Calculated properties

PBEsol ΔSCF on r2SCAN+rVV10 geometries gives a surface O atom (bonded to Ti, and to Ti of the adsorbate; 0.1 Å above the adsorbate-free surface's top heavy atom; one of 2 alike) beside the adsorbed product of the step O-H* + O-Ti(C5H5)(NMe2)2* → (O)2Ti(C5H5)(NMe2)* + HNMe2 (earlier: TiCp(NMe2)3 binds at O-H and loses NMe2 as HNMe2) on hydroxylated anatase TiO2(001), with 4.7 terminal OH per nm² (coverage 0.78 per nm²) (remark: its lab check passed, but had no case like this; the real surface's full reconstruction is left out; the product may have lower forms) an O 1s core ionization energy (relative to the vacuum level of the surface with no adsorbate, calibrated using one experimental peak) of 535.58 eV and an O 1s CLS relative to the substrate component of -0.11 eV.

r2SCAN ΔSCF on r2SCAN+rVV10 geometries predicts that a surface O atom (bonded to Si, and to Al of the adsorbate; 1.5 Å below the adsorbate-free surface's top heavy atom) beside reacted AlCl3 (split into AlCl2 (on O) and CH3Cl (with CH3 from the slab, with no bond to the surface)) on α-cristobalite SiO2(101) with a surface OCH3 density of 4.9 nm⁻² (adsorbate coverage of 0.61 per nm²) (remark: its lab check passed, but had no case like this; other products may be lower) has an O 1s core ionization energy (relative to the vacuum level of the surface with no adsorbate, calibrated using one experimental peak) of 536.01 eV, an O 1s CLS relative to the substrate component of -0.84 eV, an initial-state contribution to the O 1s core-level shift relative to the substrate peak of -0.74 eV and a core-hole screening contribution to the O 1s BE shift relative to the substrate signal of -0.10 eV.

r2SCAN ΔSCF on r2SCAN+rVV10 geometries gives a surface O atom (bonded to H and 2 La, and to Al of the adsorbate; 0.2 Å above the adsorbate-free surface's top heavy atom) beside the adsorbed product of the step O-H* + AlMe3 → O-AlMe2* + CH4 on hydroxylated h-La2O3(0001) with 10.0 OH nm⁻² (adsorbate coverage of 0.83 per nm²) (remark: its lab check passed, but had no case like this; one of several forms of this termination; the surface is metastable, as it has a lower form; the product may have lower forms; a little less sure, as it converged slowly) an O 1s core ionization energy (relative to the vacuum level of the surface with no adsorbate, calibrated using one experimental peak) of 535.46 eV.

HSE06 ΔSCF on r2SCAN+rVV10 geometries gives a surface O atom (bonded to 3 Al; accepting an H bond from O; 2.4 Å below the adsorbate-free surface's top heavy atom) beside intact adsorbed MeOH on hydroxylated α-Al2O3(0001) substrate with 5.1 × 10¹⁴ terminal and 5.1 × 10¹⁴ bridging OH groups per cm² (adsorbate coverage of 0.73 per nm²) (remark: a bond of the surface opens) an O 1s core ionization energy (relative to the vacuum level of the surface with no adsorbate, calibrated using one experimental peak) of 536.38 eV and an O 1s CLS relative to the substrate component of -0.11 eV.

PBEsol ΔSCF on r2SCAN+rVV10 geometries gives a surface O atom (bonded to Hf, and to N of the adsorbate; 0.4 Å above the adsorbate-free surface's top heavy atom; one of 2 alike) beside reacted NF3 (split into N (on O) and 3 × F (on Hf)) on bare m-HfO2(001) surface (adsorbate coverage of 0.95 per nm²) (remark: its lab check passed, but had no case like this; the surface is metastable, as it has a lower form; other products may be lower; less sure, as electrons probably drifted into a level that the hole pulls down) an O 1s core ionization energy (relative to the vacuum level of the surface with no adsorbate, calibrated using one experimental peak) of 538.60 eV and an O 1s CLS relative to the substrate component of 2.42 eV.

r2SCAN ΔSCF on r2SCAN+rVV10 geometries predicts that a surface O atom (bonded to 2 H and Ta; donating an H bond to Cl, donating an H bond to O; 1.1 Å below the adsorbate-free surface's top heavy atom) beside reacted SiMe3Cl (split into C3H9Si (on O) and Cl (with no bond to the surface)) on amorphous Ta2O5 surface with OH at an areal density of 4.7 nm⁻² (adsorbate coverage of 0.79 per nm²) (remark: its lab check passed, but had no case like this; one small patch, and a learned potential made the glass; the surface is metastable, as it has a lower form; other products may be lower) has an O 1s core ionization energy (relative to the vacuum level of the surface with no adsorbate, calibrated using one experimental peak) of 537.53 eV, an O 1s CLS relative to the substrate component of 2.30 eV, an initial-state contribution to the O 1s core-level shift relative to the substrate peak of 0.77 eV and a core-hole screening contribution to the O 1s BE shift relative to the substrate signal of 1.53 eV.

r2SCAN ΔSCF on r2SCAN+rVV10 geometries predicts that a surface O atom (bonded to 3 Zn, and to Mg of the adsorbate; 1.4 Å below the adsorbate-free surface's top heavy atom) beside the adsorbed product of the step O-H* + MgCp2 → O-Mg(C5H5)* + CpH on hydroxylated wurtzite ZnO(10-10), with 3.0 terminal OH, 3.0 bridging OH and 3.0 H2O per nm² (coverage 0.75 per nm²) (remark: its lab check passed, but had no case like this; the product may have lower forms) has an O 1s core ionization energy (relative to the vacuum level of the surface with no adsorbate, calibrated using one experimental peak) of 535.06 eV, an O 1s CLS relative to the substrate component of 0.11 eV, an initial-state contribution to the O 1s core-level shift relative to the substrate peak of -0.06 eV and a core-hole screening contribution to the O 1s BE shift relative to the substrate signal of 0.17 eV.

HSE06 ΔSCF on r2SCAN+rVV10 geometries predicts that a surface O atom (bonded to Ga, and to C of the adsorbate; 0.1 Å below the adsorbate-free surface's top heavy atom) beside reacted hexafluorobutadiene (split into F (on Ga) and C4F5 (on Ga and O)) on bare β-Ga2O3(010) (coverage 0.73 per nm²) (remark: its lab check passed, but had no case like this; the surface is metastable, as it has a lower form; other products may be lower) has an O 1s core ionization energy (relative to the vacuum level of the surface with no adsorbate, calibrated using one experimental peak) of 538.66 eV and an O 1s CLS relative to the substrate component of 2.37 eV.

HSE06 ΔSCF on r2SCAN+rVV10 geometries predicts that a surface O atom (bonded to 3 Zr, and to Al of the adsorbate; 0.9 Å below the adsorbate-free surface's top heavy atom) beside the adsorbed product of the step O-H* + AlMe2Cl → O-AlMeCl* + CH4 on hydroxyl-covered monoclinic ZrO2(-111) with a bridging OH density of 4.5 × 10¹⁴ cm⁻² (adsorbate coverage of 0.75 per nm²) (remark: its lab check passed, but had no case like this; the product may have lower forms) has an O 1s core ionization energy (relative to the vacuum level of the surface with no adsorbate, calibrated using one experimental peak) of 534.94 eV and an O 1s CLS relative to the substrate component of 0.30 eV.

PBEsol ΔSCF on r2SCAN+rVV10 geometries predicts that a surface O atom (bonded to H and Sn, and to Ga of the adsorbate; donating an H bond to O; 0.1 Å above the adsorbate-free surface's top heavy atom) beside the adsorbed product of the step O-GaEt2* + H2O → O-GaEt(OH)* + C2H6 (earlier: GaEt3 binds at O-H and loses Et as C2H6) on hydroxylated rutile SnO2(110), with 4.7 terminal OH and 4.7 bridging OH per nm² (coverage 0.78 per nm²) (remark: its lab check passed, but had no case like this; the product may have lower forms) has an O 1s core ionization energy (relative to the vacuum level of the surface with no adsorbate, calibrated using one experimental peak) of 537.32 eV and an O 1s CLS relative to the substrate component of 1.38 eV.

HSE06 ΔSCF on r2SCAN+rVV10 geometries predicts that a surface O atom (bonded to H and Al, and to In of the adsorbate; donating an H bond to O; level with the adsorbate-free surface's top heavy atom) beside the adsorbed product of the step O-H* + InMe3 → O-InMe2* + CH4 on AlN(10-10) with one OH adsorbed at each top-layer Al site and one H at each top-layer N site (adsorbate coverage of 1.08 per nm²) (remark: its lab check passed, but had no case like this; the surface is metastable, as it has a lower form; the product may have lower forms) has an O 1s core ionization energy (relative to the vacuum level of the surface with no adsorbate, calibrated using one experimental peak) of 536.96 eV.

PBEsol ΔSCF on r2SCAN+rVV10 geometries gives a surface O atom (bonded to H and Si, and to Si of the adsorbate; donating an H bond to O; 0.1 Å below the adsorbate-free surface's top heavy atom) beside intact adsorbed SiH2 on silicon (100) surface (2×1) whose dimers each carry one hydrogen atom and one OH group, with all the groups on the same side of the row (adsorbate coverage of 0.85 per nm²) (remark: its lab check passed, but had no case like this; the surface is metastable, as it has a lower form; at best metastable, as a reacted form is lower) an O 1s core ionization energy (relative to the vacuum level of the surface with no adsorbate, calibrated using one experimental peak) of 537.79 eV.

PBEsol ΔSCF on r2SCAN+rVV10 geometries predicts that an O atom (bonded to Mo, and to Pd of the surface) of intact adsorbed MoO2Cl2 on bare (111)-oriented palladium surface (adsorbate coverage of 0.95 per nm²) (remark: its lab check passed, but had no case like this; at best metastable, as a reacted form is lower) has an O 1s BE (vs. EF, one-point calibration to experiment) of 529.99 eV.